PBEsol predicts that B5PAs2Sb2 (No. 44) has a lowest optical phonon at the zone centre (negative if imaginary) of 96.74 cm⁻¹.
HSE06 gives orthorhombic zinc germanium nitride (No. 33) a theoretical smallest direct gap of 3.290 eV. As measured, ZnGeN2 (Pna21) has a band gap of 3.2 eV.
MACE-MPA-0 (machine-learned potential) gives Mg2LaCu (No. 216) a longitudinal speed of sound in a polycrystal of 3.840 km/s, a transverse speed of sound in a polycrystal of 1.891 km/s and an elastic Debye temperature of 221.7 K.
PBEsol gives rock-salt ScSe (Fm-3m) (+1% biaxial strain in the (001) plane) a lowest optical phonon at the zone centre (negative if imaginary) of 230.4 cm⁻¹.